Calculated properties

Sr2AlRu2VO10 (space group C2) by r²SCAN -> ΔEf -2.38 eV atom⁻¹